- bare, unpassivated (100) TiN, Si atom (in SiH3; bonded to 3 H, and to 2 Ti of the surface) of the adsorbed product of the step SiH4 → SiH3* + H*, adsorbed at an areal density of 0.86/nm²: r2SCAN+rVV10 (remark: the program warned about the relaxation's electronic state; the product may have lower forms) distance from Si to its nearest bonded H neighbour 1.50 angstrom, largest bond length d(Si–H) 1.57 angstrom, minimum adsorbate–substrate bond length d(Si–Ti) 2.63 angstrom, longest Si–Ti bond length to the surface 3.02 angstrom, perpendicular height above the outermost heavy atom of the adsorbate-free substrate 2.4 angstrom
- hydroxylated monoclinic ZrO2(-111), with 4.5 bridging OH per nm², Si atom (bonded to 3 H and N; one of 2 alike) of intact adsorbed trisilylamine, coverage 0.75 per nm²: r2SCAN+rVV10 distance from Si to its nearest bonded H neighbour 1.48 angstrom, largest bond length d(Si–H) 1.49 angstrom, bond distance R(Si–N) 1.75 angstrom, perpendicular height above the outermost heavy atom of the adsorbate-free substrate 1.7 angstrom